Calculated properties

Q: What does r2SCAN+rVV10 give for a neutral C atom on As's site in clean InAs(111)B-2×2 (1.92 nm² cell) (remark: this method missed its lab check)?
A: The segregation energy from the fifth atomic layer to an adatom's place (negative if favourable) is -0.48 eV, the segregation energy from the fifth atomic layer to the top atomic layer (a site that bears an adatom) (negative if favourable) is 0.03 eV, the segregation energy from the fifth atomic layer to the top atomic layer (a threefold site) (negative if favourable) is 0.15 eV and the segregation energy from the fifth atomic layer to the third atomic layer (negative if favourable) is -0.24 eV.

Q: What does rev-vdW-DF2//r2SCAN+rVV10 give for a neutral N atom on As's site in bare GaAs(111)B surface in its (2×2) phase (cell cross-section 1.66 nm² parallel to the surface) (remark: r2SCAN+rVV10 missed its lab check)?
A: The segregation energy from the fifth atomic layer to an adatom's place (negative if favourable) is 0.72 eV, the segregation energy from the fifth atomic layer to the top atomic layer (a site that bears an adatom) (negative if favourable) is 0.06 eV, the segregation energy from the fifth atomic layer to the top atomic layer (a threefold site) (negative if favourable) is -0.12 eV and the segregation energy from the fifth atomic layer to the third atomic layer (negative if favourable) is -0.42 eV.